Simulation summary

## clean Ge(100)-p(2×2) with buckled dimers, C atom (in C2H6N; bonded to 3 H and N; one of 2 alike) of the adsorbed product of the step Hf(NMe2)4 → Hf(NMe2)3* + NMe2*, coverage 0.78 per nm²
HSE06 ΔSCF on r2SCAN+rVV10 geometries results
remark: not checked against measurements; the product may have lower forms
core-level C 1s binding-energy shift (relative to C bonded to 3 H and N in gaseous Hf(NMe2)4, a mean over 8 such atoms): -0.95 eV

## reaction of Ta(OH)3Br2 with H2O to form Ta(OH)4Br and HBr in the gas phase
ωB97X-D3(BJ) results
Ta-Br distance (reacting bond in the first reactant): 2.45 Å
Ta-Br Mayer bond order (reacting bond in the first reactant): 1.09
Hirshfeld charge on the Ta in the first reactant: 0.73 e
H-O distance (reacting bond in the second reactant): 0.96 Å
H-O Mayer bond order (reacting bond in the second reactant): 1.00

## a-In-Ga-O (cation ratio In:Ga = 1:5), Ga atom (bonded to 4 O and 1 H; to 5 O without the defect; 1.88 Å from the defect) at an O vacancy holding one H (charge +1; as H on metal; the missing O was bonded to 4 Ga; nearest metals Ga at 1.9 Å, Ga at 2.1 Å, Ga at 2.5 Å, Ga at 2.7 Å and Ga at 3.0 Å)
r2SCAN results
remark: not checked against measurements; a learned potential made the glass; the structure isn't a minimum in HSE06; includes a lasting rearrangement of the glass; without the cell's charged background, about 0.2 eV higher per unit of positive charge; with the core hole its sign may differ
initial-state Ga 1s binding-energy shift (relative to its element's mean in the defect-free film): 0.18 eV
initial-state Ga 1s binding-energy shift (relative to the same atom without the defect): 0.12 eV

## Be/Ti co-substituted GaN in the layered hexagonal phase, kept flat, with cation-site fractions of 4.17% and 4.17%, respectively, stress-free, one quasi-random Ga44Be2Ti2N48 cell
LDA results
remark: not checked against measurements
energy relative to the wurtzite phase: 429.4 meV per formula unit